DFT results

* trigonal C<sub>10</sub>Mg<sub>9</sub>N<sub>20</sub>Tc in P-3m1: r2SCAN meta-GGA density 2.76 g/cm³, energy above competing phases 55 meV/atom, cohesive energy 5.47 eV/atom, states at Fermi level 0.03 per eV per atom
* trigonal Al<sub>3</sub>C in P-3m1: r2SCAN meta-GGA density 2.89 g/cm³, energy above competing phases 183 meV/atom, cohesive energy 4.54 eV/atom, states at Fermi level 0.16 per eV per atom
* trigonal HfS<sub>5</sub>Zn<sub>3</sub> in P3m1: r2SCAN+rVV10 density 4.82 g/cm³, energy above competing phases 89 meV/atom, cohesive energy 4.18 eV/atom
* V2Cr3Si in P-3m1, no spin: r2SCAN meta-GGA density 6.66 g/cm³, cohesive energy 4.19 eV/atom, states at Fermi level 1.025 per eV per atom
* orthorhombic In<sub>4</sub>N<sub>5</sub>Sc in Cmc2<sub>1</sub>: r2SCAN meta-GGA density 6.22 g/cm³, energy above competing phases 60 meV/atom, cohesive energy 4.21 eV/atom
* Mn3Al2B in P4132: r2SCAN meta-GGA density 5.27 g/cm³, energy above competing phases 144 meV/atom, cohesive energy 4.07 eV/atom, states at Fermi level 0.51 per eV per atom
* trigonal Co<sub>2</sub>IrO<sub>6</sub> in P-31m: r2SCAN+rVV10 density 7.32 g/cm³, energy above competing phases 222 meV/atom, cohesive energy 4.79 eV/atom
* NiMo2N3 in P63/mmc: r2SCAN meta-GGA density 8.37 g/cm³, cohesive energy 5.38 eV/atom, states at Fermi level 0.257 per eV per atom
* monoclinic InNi<sub>2</sub>Sb<sub>3</sub> in P2<sub>1</sub>: r2SCAN+rVV10 density 8.06 g/cm³, energy above competing phases 162 meV/atom, cohesive energy 3.56 eV/atom, states at Fermi level 0.48 per eV per atom
* monoclinic HfLaMnO<sub>5</sub> in Pc: r2SCAN+U density 7.20 g/cm³, energy above competing phases 67 meV/atom
* monoclinic HfN<sub>5</sub>NiY<sub>3</sub> in C2/m: r2SCAN meta-GGA density 7.50 g/cm³, energy above competing phases 18 meV/atom, cohesive energy 6.33 eV/atom, states at Fermi level 0.10 per eV per atom
* 1T-hafnium ditelluride: rev-vdW-DF2 density 8.03 g/cm³, energy above competing phases -92 meV/atom, states at Fermi level 0.29 per eV per atom